formula	symmetry	system	method	specific surface energy [J m-2]
HgCd4Se5	P3m1	(11-20) surface	r2SCAN+rVV10	0.40
Ta4NbGe3	I4/mcm, No. 140	(112) surface plane	r²SCAN	1.97